Computed values

crystal & space group & theory & band centre from the valence band top (filled shells, Se 4p) [eV] \\
\hline
BaLaCuTe2Se & Cmcm, orthorhombic & r²SCAN+rVV10 & -2.81 \\